Calculated properties

Q: What does MS1 give for Nb2RuIrO8 in Imm2?
A: The mean atomic volume is 11.3 A^3/atom.